Computed values

At the r²SCAN+rVV10 level, PbBiO2Br (P4/nmm) shows a net moment of 0.0 μB/atom. At the r²SCAN+U level, monoclinic FePb2KO6 (Pm) shows a net moment of 0.0 μB/atom. According to r²SCAN, orthorhombic Mo2VC2 (Pnma) has a net moment of 0.0 μB/atom. According to r²SCAN+rVV10, rhombohedral PbRaCl6 (R-3) has a net moment of 0.0 μB/atom. According to r²SCAN, orthorhombic TaUCsS6 (Cmme) has a net moment of 0.0 μB/atom. According to PBE, monoclinic ZrInF7 (P2_1) has a net moment of 0.0 μB/atom. At the PBE level, half-Heusler PtTbSb (remark: 4f moments left out) shows a net moment of 0.0 μB/atom. According to r²SCAN, La3Au4Si4 (Pmmn) has a net moment of 0.0 μB/atom. According to r²SCAN+rVV10, tetragonal MoVNF5 (P4cc) has a net moment of 0.1 μB/atom. At the r²SCAN level, orthorhombic SnNi9 (Cmmm) (remark: the magnetic order is undecided) shows a net moment of 0.5 μB/atom. According to r²SCAN, orthorhombic MnLiPO4 (Pnma) has a net moment of 0.0 μB/atom. According to r²SCAN, tetragonal Ga2Zn2La (P4/nmm) has a net moment of 0.0 μB/atom. At the r²SCAN level, orthorhombic BiLuCsF7 (Cmcm) shows a net moment of 0.0 μB/atom. At the r²SCAN+rVV10 level, orthorhombic Ag2KRb2Cl5 (Immm) shows a net moment of 0.0 μB/atom. According to r²SCAN+rVV10, rhombohedral NbCrMg2O6 (R3) has a net moment of 0.0 μB/atom. At the r²SCAN+rVV10 level, 2H-TaS2 (P63/mmc) shows a net moment of 0.0 μB/atom.